Computed values

rhenium ditelluride (ReTe₂) (Pa3̄) / rev-vdW-DF2 / energy relative to the trigonal prismatic (2H) structure 35.12 meV/atom
rhombohedral tungsten(IV) sulfide / PBE (remark: doubtful: it includes the strain energy of another functional's geometry) / energy relative to the trigonal prismatic (2H) structure 1.27 meV/atom
tantalum disulphide (TaS₂) (R3̄m) / optB88-vdW (remark: doubtful: it includes the strain energy of another functional's geometry) / energy relative to the trigonal prismatic (2H) structure 20.09 meV/atom
tungsten(IV) telluride (WTe₂) (Pa3̄) / r2SCAN (remark: doubtful: it includes the strain energy of another functional's geometry) / energy relative to the trigonal prismatic (2H) structure 505.5 meV/atom
1T-tantalum(IV) selenide (P3̄m1) / LDA (remark: doubtful: it includes the strain energy of another functional's geometry) / energy relative to the trigonal prismatic (2H) structure 10.28 meV/atom